With r2SCAN+rVV10, we obtain for PbGe3Se6 in Pm (+6.75% shear strain between [100] and [010]) a mean NN distance of 2.549 Å, a minimum distance from Se to its nearest neighbors of 2.453 Å and a maximum first-shell Se–neighbour separation r_max of 3.535 Å. With DFT (r2SCAN), we obtain for C11b niobium disilicide in I4/mmm, no. 139 (+4.5% [100]/[001] shear strain) a mean NN distance of 2.633 Å, a minimum distance from Nb to its nearest neighbors of 2.667 Å and a maximum first-shell Nb–neighbour separation r_max of 2.722 Å. With r2SCAN+D3(BJ), we obtain for HfH2S2 in C2/m (on the lattice of HfH2Se2) a mean NN distance of 1.837 Å and a mean bond length between the S site and its 3 nearest neighbours of 2.566 Å. Calculations on TiZrVTe6 in Cm, no. 8 (constrained to the HfZrVTe6 lattice) with r2SCAN+rVV10 yield a mean NN distance of 2.792 Å and a mean bond length between the Ti site and its 6 nearest neighbours of 2.783 Å.